Compound; System; Theory; Remark; Harmonic frequency ω [cm^-1]
low quartz (silica); B_i, charge +3, C2 symmetry, local vibrational mode: the 2nd highest of 4, in a phonon gap; PBEsol at r2SCAN's lattice; its lab check passed, but had no case like this; 945
bare silicon (001) surface with a 2×1 reconstruction; gain peak (mostly the Si-H stretch of SiH bonded to three Si) in the infrared difference spectrum (after less before, reacting groups only, field normal to the surface, 20 cm-1 line width) of the step Si2H6(g) → Si2H5* + H* (at the two atoms of one dimer (bare Si and bare Si)), supercell cross-section 2.4 nm²; r2SCAN+rVV10; the product may have lower forms; 2152